First-principles data

| Crystal | Symmetry | System | Functional | Remark | Substitution energy [eV] |
|---|---|---|---|---|---|
| Sn₃PtS₃Se₅ | P3m1, No. 156 | Sb substitutional on Sn (site 2 of 3), 1 out of 9 | r²SCAN+rVV10 | - | 1.03 |
| NbVMo₃ | C2/c, No. 15 | W substitutional on Mo (next to 7 Mo, 6 Nb and 1 V), 1 out of 18 | HSE | doubtful: it includes the strain energy of another functional's geometry | 0.00 |
| LaRhSi | P213 | Sn substituting for Si, 1 in 8 | GGA-PBEsol | - | 0.85 |
| CoNiSi4 | Pmmn | Pd substituting for Co, 1 in 4 | r²SCAN | doubtful | 1.03 |
| Li₃LaNb₄O₁₂ | Im3̄, No. 204 | Zr substitutional on Nb, 1 out of 8 | r²SCAN | - | -2.26 |
| Zn₃S₂Te | R3m, No. 160 | Mg substitutional on Zn (next to 3 S and 1 Te), 1 out of 12 | GGA-PBEsol | - | -1.21 |
| Hf₃S₅Te | P3m1, No. 156 | Sb substitutional on Te, 1 out of 4 | r²SCAN+SOC | doubtful: it includes the strain energy of another functional's geometry | 1.29 |
| OsGa₂ | Fddd, No. 70 | Cd substitutional on Ga, 1 out of 24 | PET-OMAD-S (machine-learned potential) | - | 1.46 |
| Cu₂CdSiS₂Se₂ | C2, No. 5 | Sb substitutional on Cd, 1 out of 4 | r²SCAN+D3(BJ)-ATM | doubtful: it includes the strain energy of another functional's geometry | 2.65 |
| Ba₂MgB₂O₆ | R3̄m, No. 166 | Cl substitutional on O, 1 out of 24 | r²SCAN+D3(BJ) | - | 5.07 |
| Li₂ReO₃ | R3̄c, No. 167 | Nb substitutional on Re, 1 out of 8 | GGA-PBEsol | doubtful | -4.61 |
| Nb₃Te₄ | P6₃/m, No. 176 | vanadium substitutional on Nb, 1 out of 12 | MACE-MPA-0 (machine-learned potential) | - | 0.59 |